Formula; System; Functional; Remark; Result
a-InGaZnO4 model prepared by cooling at 3 K/ps; O atom (bonded to 4 In at 2.16 to 2.40 Å), melt-quench model no. 3, without defects; LAK on r²SCAN geometries; "such values missed their lab check; a learned potential made the glass"; quadrupole coupling C_Q of ¹⁷O 1.16 MHz
the aqueous conversion of [Ce(SO4)2(OH)(H2O)5]²⁻ (dodecahedral, doublet, ligand bound by 2 sulfuryl O) to [Ce(SO4)2(OH)(H2O)4]²⁻ (dodecahedral, doublet, ligand bound by 3 sulfuryl O); "balanced by liquid water; ligand, in any protonation state: sulfate"; ωB97M-V/SMD//B3LYP-D4 with no outer waters; not checked against measurements; standard Gibbs energy change at 25 °C -15.5 kJ/mol